First-principles data

Formula	Case	Functional	Remark	Result
H2 adsorbed on Mo(110) precovered with 1.7 acac per nm²	1.75 nm² cell, acac: acetylacetonate	RPBE//rev-vdW-DF2	the same calculation in rev-vdW-DF2 missed its lab check on clean surfaces; the search may have missed a lower arrangement of the layer	adsorption energy (negative if bound) -0.17 eV
adsorbed H₂ on Si-terminated TaSi₂(101̄2) carrying 5.2 pre-adsorbed Cl per nm²	slab cell with a surface area of 1.53 nm²	optB88-vdW//rev-vdW-DF2	the same calculation in rev-vdW-DF2 missed its lab check on clean surfaces	adsorption energy (negative if bound) -0.09 eV; change in adsorption energy from the clean surface (positive if weaker) -0.02 eV
BF3 adsorbed on fluorinated rutile SnO2(110), with 4.7 terminal F and 4.7 bridging F per nm²	coverage 0.78 per nm², intact	r2SCAN+rVV10	not checked against measurements; depends on the slab's thickness	adsorption energy (negative if bound) -0.45 eV
NO adsorbed on fluorinated bixbyite Y2O3(111), with 3.1 bridging F per nm²	coverage 0.52 per nm², intact	RPBE-D3//r2SCAN+rVV10	not checked against measurements	adsorption energy (negative if bound) -0.33 eV
OH adsorbed on the clean TiC(100) surface	associative (non-dissociative) adsorption at 0.82 nm⁻²	r2SCAN+rVV10	this method missed its lab check; at best metastable, as a reacted form is lower in r2SCAN+rVV10	adsorption energy (negative if bound) -2.70 eV
TiCpCl3 adsorbed on Si-terminated C54-TiSi2(111) precovered with 13.9 H per nm²	slab cell with a surface area of 1.36 nm²	rev-vdW-DF2	this method missed its lab check on clean surfaces; the surface itself rearranges; may include a further rebuilding of the surface	adsorption energy (negative if bound) -0.57 eV; change in adsorption energy from the clean surface (positive if weaker) 0.02 eV
Al(C2H5)3 adsorbed on Al-terminated Al3Ta(110) precovered with 5.0 I per nm²	1.4 nm² cell	r2SCAN+rVV10//rev-vdW-DF2	the same calculation in rev-vdW-DF2 missed its lab check on clean surfaces; an adsorbed state may be short-lived	adsorption energy (negative if bound) -0.70 eV
CH₃(ads) on CH₂CHCH₂-precovered Ir(111) with a CH₂CHCH₂ areal density of 2.9 × 10^14 cm⁻²	slab cell with a surface area of 1.03 nm²	RPBE//rev-vdW-DF2	the same calculation in rev-vdW-DF2 missed its lab check on clean surfaces	adsorption energy (negative if bound) -1.20 eV; change in adsorption energy from the clean surface (positive if weaker) 0.48 eV